First-principles data

free-standing (111) slab of polar orthorhombic (Pca21) Hf0.5Zr0.5O2 with 6 cation layers, polar axis c, Hf and Zr in alternate planes, with 1 × (OH⁻ added on the positive face and H⁺ added on the negative face), doped with 1 Sr for Hf and 1 O vacancy per 45 Å² cell, dopants in the outermost cation layer at the polarization's negative face by r2SCAN on r2SCAN+rVV10 geometries (remark: the same calculation in r2SCAN+rVV10 missed its lab check; includes a lasting rearrangement of the host; the doped film is only metastable with the dopants in the middle; includes a rearrangement of a face with the dopants in the middle) => Sr segregation energy relative to the central layer of the film, negative for favorable segregation -2.394 eV per Sr
rutile O2Ti, Ti-site Ga (Ga_Ti), M_tot = 2 μ_B at q = +1, M_tot = 1 μ_B at q = 0 by HISS (remark: depends on the cell's size; from an extrapolated curve; such values missed their lab check) => energy released on relaxing charge state +1 from the equilibrium geometry of charge state 0 to its own 1.49 eV, S (q = +1, from the q = 0 geometry) 38
cubic BN, Pd at an interstitial site (Pd_i), lowest-energy structure on the migration pathway by r2SCAN meta-GGA (remark: not checked against measurements) => lowest principal elastic dipole moment at charge 0 (positive sign: defect expands the lattice) 41.7 eV, second-largest principal component of the elastic dipole tensor for charge state 0 (positive if the defect expands the lattice) 45.2 eV, P1 in the 0 charge state (elastic dipole principal values ordered P1 ≥ P2 ≥ P3, positive for dilatation of the crystal) 79.6 eV
reaction Cu(hfac)(vtms)* → Cu(hfac)* + vtms* on Al-terminated θ-CuAl2(001) precovered with 5.5 C2H5 per nm², 1.83 nm² cell, hfac: hexafluoroacetylacetonate, vtms: vinyltrimethylsilane, SiC5H12 by rev-vdW-DF2 (remark: this method missed its lab check on clean surfaces' barriers; the surface itself rearranges; no saddle was found on the path; it binds differently on the clean surface; the clean surface's value is doubtful) => gas-referenced peak energy of the proposed pathway relative to that on the bare surface 2.71 eV
AsGa, Ga-site W (W_Ga), ground-state configuration in each charge state by r2SCAN meta-GGA (remark: the spin is unsure) => trap level Et − Ev (+1/0) 0.76 eV, linear pressure coefficient of ε(+1/0) − E_VBM -13 meV/GPa, d[EC − ε(+1/0)]/dP 124 meV/GPa
InP, In-site Hf (Hf_In), charge state +1 by r2SCAN meta-GGA (remark: such values missed their lab check, which had only other elements; one k-point can split like atoms by about 0.3 eV) => initial-state EB(defective) − EB(pristine) for P 2p, averaged over 4 atoms 2.5 Å from the defect center 0.13 eV, initial-state EB(defective) − EB(pristine) for In 3d, averaged over 12 atoms 4.2 Å from the defect center 0.33 eV
CH3-functionalized a-SiO2 with 4.1 Si-CH3 sites per nm², C atom (in a molecule with no bond to the surface; bonded to 3 C and Hf; one of 2 alike) of intact adsorbed Hf(MeCp)2Me(OMe), adsorbate coverage of 0.69 per nm² by r2SCAN ΔSCF on r2SCAN+rVV10 geometries (remark: not checked against measurements; one small patch, and a learned potential made the glass) => initial-state part of the C 1s shift (relative to C bonded to 3 C and Hf in gaseous Hf(MeCp)2Me(OMe)) -0.29 eV, final-state (screening) part of the C 1s shift (relative to C bonded to 3 C and Hf in gaseous Hf(MeCp)2Me(OMe)) -0.60 eV
niobium interstitial in amorphous TiN, starting positions at the largest voids, after relaxation, mean over sites by PBEsol on r2SCAN geometries (remark: the same calculation in r2SCAN missed its lab check; a learned potential made the glass; the glass settled further at some sites; some hops don't start from their lowest state; single hops understate the barrier to diffusion) => minimum migration energy for one hop 2.22 eV, solution energy at the easiest hop's saddle against bulk Nb 2.31 eV
AlN, Mg–Si complex (Mg_Al–Si_Al), charge +1, spin 1/2, about C1 symmetry, nucleus: Mg with 4 N at 1.98 to 2.24 Å, part of the defect, 2.24 Å from the atom with the most spin by HSE06 hybrid DFT => ²⁵Mg quadrupolar coupling constant CQ 21.7 MHz, asymmetry parameter of the electric-field-gradient (EFG) tensor 0.26, net unpaired spin inside the atomic Voronoi polyhedron 0.024 electrons, PAW-sphere s spin population of the atom -0.004 electrons, spin-up minus spin-down p occupation in the atom's PAW sphere 0.006 electrons, integrated d spin density inside the atomic PAW sphere 0.005 electrons
non-crystalline In–Ga–Zn oxide with [In]:[Ga]:[Zn] = 2:1:1, O atom (neighbours Ga at 1.85 Å (which has 4 O), Zn at 1.91 Å (4 O), In at 2.23 Å (5 O), In at 2.24 Å (6 O); 3.13 Å from the defect) at an O vacancy (charge +2; the missing O was bonded to 1 In and 2 Ga; nearest metals Ga at 1.7 Å, Ga at 2.2 Å, In at 2.3 Å, Zn at 3.1 Å and In at 3.3 Å) by r2SCAN meta-GGA (remark: not checked against measurements; a learned potential made the glass; includes a lasting rearrangement of the glass; without the cell's charged background, about 0.2 eV higher per unit of positive charge; with the core hole its sign may differ) => initial-state ΔBE(O 1s) vs. the O mean in the defect-free film 0.64 eV, change in the atom's initial-state O 1s binding energy on introducing the defect 0.85 eV
hydroxyl-covered monoclinic HfO2(001) with a bridging OH density of 7.6 × 10¹⁴ cm⁻², surface O atom (bonded to 2 Hf, and to Hf of the adsorbate; 0.1 Å below the adsorbate-free surface's top heavy atom; O-Hf 2.07 to 2.14 Å, O-adsorbate Hf 2.02 Å; one of 2 alike) beside the adsorbed product of the step O-H* + (O)2Hf(NEtMe)2* → (O)3Hf(NEtMe)* + HNEtMe (earlier: Hf(NEtMe)4 binds at O-H and loses NEtMe as HNEtMe, then the grafted group loses NEtMe as HNEtMe to another O-H), adsorbate coverage of 0.95 per nm² by r2SCAN ΔSCF on r2SCAN+rVV10 geometries (remark: its lab check passed, but had no case like this; the product may have lower forms) => BE(O 1s) relative to E_vac of the surface prior to adsorption (single-line experimental calibration) 535.06 eV, O 1s core-level shift with respect to the substrate line -0.24 eV, initial-state part of BE(O 1s) − BE(substrate O 1s) -0.36 eV, final-state contribution to the O 1s core-level shift relative to the substrate peak 0.12 eV
adsorbate-free CoSi2(111) cut to expose an intact Si-Co-Si sandwich layer, I atom (in HfI3; bonded to Hf, and to Si of the surface; one of 2 alike) of reacted HfI4 (split into HfI3 (on Co and Si) and I (on Co and Si)), adsorbate coverage of 0.91 per nm² by r2SCAN ΔSCF on r2SCAN+rVV10 geometries (remark: its lab check passed, but had no case like this; other products may be lower) => BE(I 3d5/2) relative to the Fermi edge with single-line experimental calibration 619.22 eV
a single Sn adatom on Au(100) by DFT (PBEsol) (remark: the same calculation in r2SCAN+rVV10 missed its lab check on barriers) => ΔE_hop, easy direction 0.774 eV
HfZrO4 [Pc], La on Hf's site next to a vacancy of O, polar orthorhombic phase, Hf and Zr in alternate (001) planes, charge -2, spin 1/2, on the O site with 2 Hf and 1 Zr at a mean 2.11 Å, about C1 symmetry, nucleus: O with 2 Hf at 2.06 to 2.16 Å and 1 Zr at 2.12 Å, 4.78 Å from the atom with the most spin by HSE06 hybrid DFT => spin-up minus spin-down p occupation in the atom's PAW sphere 0.006 electrons
AlP (F-43m) at 6.25% Sn occupancy of the Al site (1.5×10²¹ Sn atoms per cm³), neutral dopants on a regular lattice, r2SCAN cell of the dopant-free crystal by r2SCAN meta-GGA (remark: not checked against measurements) => average linear lattice expansion if the cell were free to relax 0.351 %, Δa/a per unit doping concentration 2.31 Å³, calculated band gap change due to dopant-induced lattice strain alone 0.019 eV
the gas-phase protolysis Sn(CH3O)3(CH3) + CH3OH → Sn(CH3O)4 + CH4 by ωB97X-D3(BJ) => Sn–C bond distance (reacting bond, first reactant) 2.09 Å, BO_Mayer(Sn–C) of the reacting bond in reactant 1 1.11, net charge on the Sn atom in reactant 1 by Hirshfeld partitioning 0.74 e, length of the reacting H–O bond in the second reactant 0.96 Å, MBO of the reacting H–O bond in reactant 2 0.98